{"formula": "NaC₃H₂O₃N₃·H₂O", "sg": "P1̄", "case": "electron transport", "xc": "HSE06+SOC", "remark": "The electrons are so heavy that they may hop rather than move in bands, which the calculation assumes", "thermopower S with 1e+18 carriers/cm³ at 900 K [uV/K]": -770, "thermopower S with 1e+19 carriers/cm³ at 900 K [uV/K]": -572, "thermopower S with 1e+20 carriers/cm³ at 900 K [uV/K]": -374, "thermopower S with 1e+21 carriers/cm³ at 900 K [uV/K]": -177}
{"formula": "Cd4TeSe3", "sg": "P-43m", "case": "holes", "xc": "r2SCAN+SOC", "remark": "The undoped crystal's own electrons and holes change the coefficient by 10 μV/K or more up to 10¹⁸ per cm³ at 900 K, and the second set's often at heavier doping and lower temperature too. Those values hang on the gap, and on giving electrons and holes the same relaxation time. r2SCAN usually makes a gap too narrow. HSE06 gives these bands a gap of 1.21 eV", "thermopower S with 1e+18 carriers/cm³ at 900 K [uV/K]": 505, "thermopower S with 1e+19 carriers/cm³ at 900 K [uV/K]": 463, "thermopower S with 1e+20 carriers/cm³ at 900 K [uV/K]": 273, "thermopower S with 1e+21 carriers/cm³ at 900 K [uV/K]": 121}
{"formula": "RbVO₂(SO₄)·3H₂O", "sg": "P2₁", "case": "electron transport", "xc": "r2SCAN+SOC", "remark": "The electrons are so heavy that they may hop rather than move in bands, which the calculation assumes", "thermopower S with 1e+18 carriers/cm³ at 900 K [uV/K]": -801, "thermopower S with 1e+19 carriers/cm³ at 900 K [uV/K]": -602, "thermopower S with 1e+20 carriers/cm³ at 900 K [uV/K]": -403, "thermopower S with 1e+21 carriers/cm³ at 900 K [uV/K]": -198}
{"formula": "CdF₆Sn", "sg": "R3̄", "case": "electron transport", "xc": "r2SCAN+SOC", "thermopower S with 1e+18 carriers/cm³ at 900 K [uV/K]": -555, "thermopower S with 1e+19 carriers/cm³ at 900 K [uV/K]": -358, "thermopower S with 1e+20 carriers/cm³ at 900 K [uV/K]": -172}